Calculated properties

Within DFT (r2SCAN), dysprosium iron phosphide (Dy$_{2}$Fe$_{12}$P$_{7}$) (Pm) (remark: 4f moments left out) is found to have a log moment slope with log volume of 1.74 and a hydrostatic bulk modulus of 125 GPa. the Sr-Ir-Zn compound Sr$_{3}$Ir$_{7}$Zn$_{2}$ (R$\bar{3}$m) was studied in DFT (r2SCAN), where its log moment slope with log volume equals 6.69 and its hydrostatic bulk modulus equals 161 GPa. titanium indium antimonide (Ti$_{12}$In$_{3}$Sb) (Pmmm) was studied in DFT (r2SCAN), where its log moment slope with log volume equals 2.99 and its hydrostatic bulk modulus equals 107 GPa. Within DFT (r2SCAN), the Mg-Fe-Rh compound MgFeRh$_{2}$ (P4/mmm) is found to have a log moment slope with log volume of 0.29 and a hydrostatic bulk modulus of 160 GPa. Within DFT (r2SCAN), the Ta-Mn-Fe compound Ta$_{2}$Mn$_{3}$Fe (R$\bar{3}$m) is found to have a log moment slope with log volume of 2.21 and a hydrostatic bulk modulus of 172 GPa. Within DFT (r2SCAN), the Mn-Fe-Co compound MnFe$_{6}$Co (R$\bar{3}$m) is found to have a log moment slope with log volume of 0.43 and a hydrostatic bulk modulus of 173 GPa. Within DFT (r2SCAN), FeCo4Ga3 (R-3m) is found to have a log moment slope with log volume of 1.10 and a hydrostatic bulk modulus of 179 GPa. Within DFT (r2SCAN), the Hf-Fe-Ga compound HfFeGa$_{5}$ (P4/mmm) is found to have a log moment slope with log volume of 2.64 and a hydrostatic bulk modulus of 107 GPa. Within r2SCAN+rVV10, Y6CuBi2 (P-62m) is found to have a log moment slope with log volume of 0.48 and a hydrostatic bulk modulus of 60.2 GPa. Within DFT (r2SCAN), lanthanum aluminum silicide (La$_{2}$AlSi) (Amm2) is found to have a log moment slope with log volume of 0.20 and a hydrostatic bulk modulus of 57.3 GPa. Y6C3Te (P21/m) was studied in DFT (r2SCAN), where its log moment slope with log volume equals 0.98 and its hydrostatic bulk modulus equals 75.2 GPa. Sc3Bi (I4/mmm) was studied in DFT (r2SCAN), where its log moment slope with log volume equals 0.34 and its hydrostatic bulk modulus equals 63.9 GPa. VRhPt2 (P4/mmm) was studied in DFT (r2SCAN), where its log moment slope with log volume equals 3.11 and its hydrostatic bulk modulus equals 254 GPa. Within DFT (r2SCAN), terbium cobalt germanide (TbCoGe) (Pnma) (remark: 4f moments left out) is found to have a log moment slope with log volume of 2.84 and a hydrostatic bulk modulus of 76.2 GPa. Within DFT (r2SCAN), the Fe-Ni-Ga compound Fe$_{4}$NiGa$_{2}$ (R$\bar{3}$m) is found to have a log moment slope with log volume of 0.69 and a hydrostatic bulk modulus of 159 GPa. Within DFT (r2SCAN), Rh3B (Cmcm) is found to have a log moment slope with log volume of 6.16 and a hydrostatic bulk modulus of 247 GPa. Within DFT (r2SCAN), Nb6VFe (I4/mmm) is found to have a log moment slope with log volume of 3.67 and a hydrostatic bulk modulus of 163 GPa. Within DFT (r2SCAN), the Ni-Pt-Cu compound Ni$_{3}$Pt$_{2}$Cu$_{3}$ (Pmmm) is found to have a log moment slope with log volume of 1.32 and a hydrostatic bulk modulus of 204 GPa. Within DFT (r2SCAN), Ba5Si2As (I4/mcm) is found to have a log moment slope with log volume of -0.15 and a hydrostatic bulk modulus of 28.6 GPa. Within DFT (r2SCAN), sodium copper ruthenium oxide (NaCu$_{3}$Ru$_{4}$O$_{12}$) (Im$\bar{3}$) is found to have a log moment slope with log volume of 0.81 and a hydrostatic bulk modulus of 237 GPa. the Sr-Fe-Ga compound SrFe$_{2}$Ga$_{9}$ (P6/mmm) was studied in DFT (r2SCAN), where its log moment slope with log volume equals 2.90 and its hydrostatic bulk modulus equals 79.7 GPa. barium magnesium iridium oxide (Ba$_{3}$MgIr$_{2}$O$_{9}$) (P6$_{3}$/mmc) was studied in DFT (r2SCAN), where its log moment slope with log volume equals 0.72 and its hydrostatic bulk modulus equals 121 GPa. Within r2SCAN+U, NiB$_{4}$O$_{7}$ (Cmcm) is found to have a log moment slope with log volume of 0.00 and a hydrostatic bulk modulus of 233 GPa. ErMn4Al8 (I4/mmm) was studied in DFT (r2SCAN) (remark: 4f moments left out), where its log moment slope with log volume equals 1.47 and its hydrostatic bulk modulus equals 97.0 GPa. Within DFT (r2SCAN), Sr$_{2}$Co$_{2}$As$_{2}$N (C2/m) is found to have a log moment slope with log volume of 1.50 and a hydrostatic bulk modulus of 63.0 GPa. lithium cobalt oxide (LiCo$_{2}$O$_{4}$) (C2/c) was studied in r2SCAN+U, where its log moment slope with log volume equals 0.94 and its hydrostatic bulk modulus equals 162 GPa. Within DFT (r2SCAN), the Y-Co-Cu compound Y$_{2}$CoCu (P2$_{1}$/m) is found to have a log moment slope with log volume of 2.22 and a hydrostatic bulk modulus of 62.0 GPa. Within DFT (r2SCAN), the Ti-Ta-In compound TiTaIn$_{2}$ (P4/mmm) is found to have a log moment slope with log volume of 4.83 and a hydrostatic bulk modulus of 116 GPa. Within DFT (r2SCAN), V$_{2}$GeN (P6$_{3}$/mmc) is found to have a log moment slope with log volume of 2.93 and a hydrostatic bulk modulus of 167 GPa. Within DFT (r2SCAN), the Ca-Co-Ga compound Ca$_{2}$CoGa$_{2}$ (C2/m) is found to have a log moment slope with log volume of 0.74 and a hydrostatic bulk modulus of 42.9 GPa. Within DFT (r2SCAN), Ta3MnFe8 (R3m) is found to have a log moment slope with log volume of 1.10 and a hydrostatic bulk modulus of 188 GPa. Within DFT (r2SCAN), scandium cobalt phosphide (Sc$_{6}$CoP$_{2}$) (P$\bar{6}$2m) is found to have a log moment slope with log volume of 0.59 and a hydrostatic bulk modulus of 90.4 GPa.